First-principles data

[r2SCAN+rVV10] Li(CF4)2(PF6) (space group R3): volume = 12.0 Å³/atom
[DFT (r2SCAN)] triclinic HfMo3O6 (space group No. 2), spin-unpolarized: volume = 13.2 Å³/atom
[r2SCAN+rVV10] Ni2SbTe6 (space group C2/m), no spin: volume = 25.5 Å³/atom
[DFT (r2SCAN)] orthorhombic Be4AlO4N (space group No. 44): volume = 7.6 Å³/atom
[DFT (r2SCAN)] hexagonal Co3Si (space group No. 194): volume = 10.6 Å³/atom
[DFT (r2SCAN)] PrH3 (space group Pnnm): volume = 10.5 Å³/atom
[DFT (r2SCAN)] Sc4MnRh6Si6 (space group Im-3m): volume = 15.4 Å³/atom
[DFT (r2SCAN)] triclinic Sr2YPSe6 (space group No. 2): volume = 29.7 Å³/atom
[r2SCAN+rVV10] monoclinic CrFe3As3 (space group No. 12): volume = 15.0 Å³/atom
[r2SCAN+rVV10] orthorhombic LaSbSe (space group No. 62): volume = 28.6 Å³/atom
[DFT (r2SCAN)] tetragonal Li2TaO3 (space group No. 139): volume = 9.4 Å³/atom
[r2SCAN+rVV10] hexagonal PNTe (space group No. 189): volume = 22.4 Å³/atom